First-principles data

1. amorphous InGaZnO4 of low density (4.75 g/cm³), 19 O atoms (those within 4 Å of the defect) at an O vacancy with one H 4.1 Å away (charge +1; as H on metal; the missing O was bonded to 2 Ga and 1 Zn; the metals nearest to the vacant site are Zn at 2.0 Å, Ga at 2.5 Å, Ga at 3.3 Å, In at 3.6 Å and In at 3.7 Å): r2SCAN (remark: not checked against measurements; a learned potential made the glass; includes a lasting rearrangement of the glass; without the cell's charged background, about 0.2 eV higher per unit of positive charge) mean initial-state O 1s binding-energy shift (relative to the same atoms without the defect) -0.10 eV
2. amorphous In-Ga mixed oxide with a molar In-to-Ga ratio of 1:1, 12 non-hydroxyl O atoms (those within 4 Å of the defect) at interstitial H (charge -1; as a hydroxyl; nearest metals Ga at 2.6 Å, In at 2.6 Å, In at 2.6 Å, Ga at 3.1 Å and In at 3.2 Å): r2SCAN (remark: not checked against measurements; a learned potential made the glass; it may ionize in a larger cell; metals trap two of the electrons, and in HSE06 such forms are almost never as stable as charge +1; includes a lasting rearrangement of the glass; without the cell's charged background, about 0.2 eV higher per unit of positive charge) mean initial-state O 1s binding-energy shift (relative to the same atoms without the defect) -0.10 eV